Calculated properties

r²SCAN predicts that LiGa6Al in P4/mmm, #123 (pressure: 10 GPa) has a density of 6.396 g/cm^3, an average nearest-neighbor distance of 2.716 angstrom and a mean distance between the lithium site and the 12 closest atoms of 2.718 angstrom.

rev-vdW-DF2 predicts that TaMo2S5Te in P3m1, #156 has a density of 6.328 g/cm^3, an average nearest-neighbor distance of 2.471 angstrom, an a-axis lattice constant of 3.282 angstrom, a unit-cell parameter c of 18.58 angstrom and a mean distance between the tantalum site and the 6 closest atoms of 2.466 angstrom.

HSE06 predicts that Ba2Cu2ZnO2S2 in I4/mmm has a density of 5.976 g/cm^3, an average nearest-neighbor distance of 2.369 angstrom, an a-axis lattice constant of 4.094 angstrom, a unit-cell parameter c of 18.68 angstrom and a mean distance between the barium site and the 4 closest atoms of 2.714 angstrom.

rev-vdW-DF2 gives PbSnTe2 in P-1, #2 (C2/m-type ordering) a density of 7.335 g/cm^3 and an average nearest-neighbor distance of 2.991 angstrom.